Computed values

Q: What does HSE give for Ni on Mg's site in MgZnSe2 (space group P-4m2) (an ordered alloy) (remark: a charge may not be stable; this method missed its lab check)?
A: The highest stable defect charge state is 1 e.

Q: What does r2SCAN with HSE06 band edges give for a Ba-on-In substitution (Ba_In) in rhombohedral indium gallium zinc oxide (space group R3m) (remark: this method missed its lab check)?
A: The highest stable defect charge state is 1 e.